First-principles data

formula  space group  system  functional  remark  result
4H-silicon carbide  -  carbon-site aluminum (Al$_{C}$), ground-state configuration in each charge state  r2SCAN  the same atoms are lower as another defect; the spin is unsure; not checked against measurements  P$_{min}$ (q = +1, E$_F$ at VBM), lowest principal value of the elastic dipole tensor P$_{ij}$ (P > 0 for expansion) 21.8 eV; middle eigenvalue of the elastic dipole tensor, charge state +1, E$_F$ at the valence band maximum (positive for lattice expansion) 21.8 eV; largest principal value of the elastic dipole tensor in charge state +1 with the Fermi level at the VBM (positive for lattice expansion) 29.9 eV
HfO2  Pca21  interstitial H next to interstitial H, in its lowest form at each charge  r2SCAN  not checked against measurements  P$_{min}$ (q = -2, E$_F$ at VBM), lowest principal value of the elastic dipole tensor P$_{ij}$ (P > 0 for expansion) -0.5 eV; middle eigenvalue of the elastic dipole tensor, charge state -2, E$_F$ at the valence band maximum (positive for lattice expansion) 10.8 eV; largest principal value of the elastic dipole tensor in charge state -2 with the Fermi level at the VBM (positive for lattice expansion) 19.1 eV
gold  -  platinum–vacancy pair (Pt$_{Au}$–V$_{Au}$), in the most stable geometry along its diffusion pathway  RPBE  a rival form or path lies close; the same calculation in PBEsol missed its lab check  lowest principal value of the force dipole tensor (positive when it dilates the crystal) -8.5 eV; intermediate eigenvalue of the elastic dipole tensor (positive for lattice expansion) -8.2 eV; P$_1$ (elastic dipole principal values ordered P$_1$ ≥ P$_2$ ≥ P$_3$, positive for dilatation of the crystal) -8.2 eV
aluminum nitride  -  aluminum-site indium (In$_{Al}$), ground-state configuration in each charge state  DD-r²SCAN  not checked against measurements  algebraically smallest eigenvalue of P$_{ij}$, the elastic dipole tensor, in the 0 charge state (positive if the crystal expands) 11.9 eV; intermediate principal elastic dipole component, charge 0 (sign convention: positive = expansive) 11.9 eV; largest eigenvalue of the defect force-dipole tensor at charge 0 (positive when the defect expands the lattice) 12.1 eV
MnP-type NiSi  Pnma  Y on Ni's site  r2SCAN  not checked against measurements  lowest principal value of the force dipole tensor (positive when it dilates the crystal) 13.4 eV; intermediate eigenvalue of the elastic dipole tensor (positive for lattice expansion) 24.0 eV; P$_1$ (elastic dipole principal values ordered P$_1$ ≥ P$_2$ ≥ P$_3$, positive for dilatation of the crystal) 35.9 eV
β-gallium oxide  No. 12  gallium-site manganese (Mn$_{Ga}$), ground-state configuration in each charge state  HSE06  the supercell may bias an open shell's anisotropy; not checked against measurements  P$_{min}$ (q = -1, E$_F$ at VBM), lowest principal value of the elastic dipole tensor P$_{ij}$ (P > 0 for expansion) 7.3 eV; middle eigenvalue of the elastic dipole tensor, charge state -1, E$_F$ at the valence band maximum (positive for lattice expansion) 8.0 eV; largest principal value of the elastic dipole tensor in charge state -1 with the Fermi level at the VBM (positive for lattice expansion) 9.2 eV
IGZO  No. 10  arsenic at an interstitial site (As$_{i}$), ordered cations, minimum-energy point on the diffusion path  r2SCAN  a rival form or path lies close; not checked against measurements  P$_{min}$ (q = +3, E$_F$ at VBM), lowest principal value of the elastic dipole tensor P$_{ij}$ (P > 0 for expansion) 16.0 eV; middle eigenvalue of the elastic dipole tensor, charge state +3, E$_F$ at the valence band maximum (positive for lattice expansion) 25.1 eV; largest principal value of the elastic dipole tensor in charge state +3 with the Fermi level at the VBM (positive for lattice expansion) 49.6 eV
alpha-alumina  No. 167  complex formed by hydrogen at an interstitial site and hydrogen at an interstitial site (H$_{i}$–H$_{i}$), ground-state configuration in each charge state  r2SCAN  not checked against measurements  P$_{min}$ (q = +2, E$_F$ at VBM), lowest principal value of the elastic dipole tensor P$_{ij}$ (P > 0 for expansion) 4.0 eV; middle eigenvalue of the elastic dipole tensor, charge state +2, E$_F$ at the valence band maximum (positive for lattice expansion) 6.4 eV; largest principal value of the elastic dipole tensor in charge state +2 with the Fermi level at the VBM (positive for lattice expansion) 28.3 eV